Calculated properties

Within TASK on r²SCAN geometries, AlAs:Te (F-43m, N_Te = 6.8×10²⁰ cm⁻³, 3.12% of As sites) (periodic array of neutral dopants, at the undoped r2SCAN lattice, no spin-orbit coupling) (remark: not checked against measurements) is found to have an impurity scattering potential for electrons (rms matrix element times cell volume) at q = 1.11 Å⁻¹ and 0.00 eV from the conduction band edge of 97 eV Å³.
Within r2SCAN, a nearest-neighbor Si_Al–B_Al pair in wurtzite AlN (charge -1, C1 symmetry, atom: the defect's B, with 3 N and 2 Al as neighbours) is found to have an Einstein frequency along the stiffest axis (all other atoms fixed) of 693 cm-1, a single-atom vibrational frequency along the axis of intermediate stiffness with all other atoms frozen of 612 cm-1 and an Einstein wavenumber along the softest principal axis (all other atoms fixed) of 581 cm-1.
Within HSE06 on r²SCAN+rVV10 geometries, polar Pca2₁ HfO2 containing Tb on 12.5% of cation sites together with compensating O-site vacancies on 3.12% of O sites (stress-free, one quasi-random Hf28Tb4O62 cell, uniform polarization reversal with the polar and spacer layers swapping roles) (remark: 4f levels left out) is found to have a calculated E_gap (at the transition state) of 5.54 eV.
Within HSE06-D3(BJ), the band of the Si-O stretch of OH bonded to Hf and Si (one mode per cell) at the reacting site before the step O-HfCl3* + H2 → O-HfHCl2* + HCl (earlier: HfCl4 binds at O-H and loses Cl as HCl) on α-cristobalite SiO2(101) with 4.9 single silanols per nm² (1.6 nm² cell) (remark: not checked against measurements; less sure, as it couples to atoms that were held) is found to have an IR band intensity per simulation cell (electric field along the surface normal) of 36 km/mol.
An added Au atom in TiN (Fm-3m) (having taken the site of one N, which it pushed off) was studied in r2SCAN, where its q_Bader(Au) equals -1.03 e, its magnetic moment on the Au atom equals 0 μB, its trace of the relaxation volume tensor equals 28.4 Å^3, its shortest gold-titanium distance equals 2.38 Å and its shortest gold-nitrogen distance equals 2.90 Å.
A Sr_Ga center in ZnInGaO4 (R3m, no. 160) (ordered model, charge -1, no free-carrier scattering, 1e20 defects/cm³, averaged over directions) was studied in PBEsol (partly with r²SCAN force constants) + T-matrix and Boltzmann transport (remark: the same calculation in r2SCAN missed its lab check on dopants that give free carriers; the defect's scattering is probably a little low; the real, disordered material conducts heat much less well), where its lattice contribution to the thermal conductivity at 200 K equals 27.5 W/mK, its lattice contribution to the thermal conductivity at 400 K equals 12.9 W/mK and its lattice contribution to the thermal conductivity at 600 K equals 8.57 W/mK.
Within r2SCAN, Co at the Σ7(321)[-111] symmetric tilt GB in fcc Ir (substituting for Ir, 3.62 solute atoms per nm²) is found to have a shortest cobalt-iridium distance of 2.68 Å, a Bader charge of the Co solute of 0.60 e, a grain boundary expansion relative to the clean boundary, measured along the boundary normal of -0.06 Å and a μ(Co solute) of 1.95 μB.
A nearest-neighbor Ti_Mg–Li_Mg pair in MgO (Fm-3m, no. 225) (charge 0, spin 1/2, about Cs symmetry, nucleus: O with 1 Ti at 1.97 Å, 4 Mg at 2.08 to 2.18 Å and 1 Li at 2.24 Å, 1.97 Å from the atom with the most spin) was studied in r²SCAN on HSE06 geometries, where its ¹⁷O CQ equals 0.57 MHz and its site spin magnetisation (Voronoi-cell integration) equals -0.011 electrons.
the aqueous cleavage of the Ti-O bond of Ti(OH)3-OTi(OH)3 (a cluster model of TiO2) by F⁻ (1 further explicit water, etchant at 1 mol/L, a path on which the metal first binds the new group) was studied in ωB97M-V/SMD//B3LYP-D4 (remark: this method missed its lab check; includes the metal's uptake of water; the metal may hold too few waters; with so few waters the separated reactants lie too high, so the etchant seems too reactive; forms with a further bridge, which can be much lower, were left out), where its electronic energy of the pre-reaction complex with respect to the separated reactants equals -91.2 kJ/mol, its electronic energy of the first transition state (Ti-F bond formation) relative to the separated reactants equals -76.9 kJ/mol, its electronic energy of the intermediate (bond intact, new non-water ligand on the metal) relative to separated reactants equals -114.5 kJ/mol, its ΔE_elec of the Ti–O bond-breaking transition state TS2 vs. separated reactants equals -71.1 kJ/mol and its electronic energy change from the isolated reactants to the product complex equals -83.8 kJ/mol.
An O atom (bonded to C, and to Ga of the surface) of intact adsorbed CoCp(CO)2 on GaN(10-10) (clean surface) (coverage 1.01 per nm²) was studied in PBEsol ΔSCF on r²SCAN+rVV10 geometries (remark: its lab check passed, but had no case like this), where its binding energy Eb of the oxygen 1s level with respect to the vacuum level of the surface without adsorbates (calibrated to one measured line) equals 536.89 eV.
An O atom (in C7H12NOZr; bonded to H and Zr; accepting 2 H bonds from O) of the adsorbed product of the step O-Zr(C5H5)(NMe2)2* + H2O → O-Zr(C5H5)(NMe2)(OH)* + HNMe2 (earlier: ZrCp(NMe2)3 binds at O-H and loses NMe2 as HNMe2) on hydroxylated hexagonal La2O3(0001) with a surface OH concentration of 10.0 × 10¹⁴ cm⁻² (coverage 0.83 per nm²) was studied in r²SCAN ΔSCF on r²SCAN+rVV10 geometries (remark: not checked against measurements; one of several forms of this termination; the surface is metastable, as it has a lower form; the product may have lower forms; a little less sure, as it converged slowly), where its O 1s core-level shift with respect to O bound to 2 H atoms in gaseous H2O equals -5.33 eV and its final-state effect on the O 1s core-electron binding energy shift from O bonded to 2 H in gaseous H2O equals -3.33 eV.
Hf/N-terminated HfN(100) with adsorbed Hf(HF)(NH)F3 was studied in rev-vdW-DF2, where its minimum adsorbate–surface Hf–N distance equals 2.08 Å, its shortest bond between an Hf atom of the adsorbate and an Hf atom of the surface equals 3.07 Å, its minimum adsorbate–surface F–Hf distance equals 2.21 Å, its minimum adsorbate–surface N–Hf distance equals 2.20 Å, its maximum Hf–F bond distance in the adsorbate equals 2.37 Å and its F–H bond length in the adsorbate equals 1.00 Å.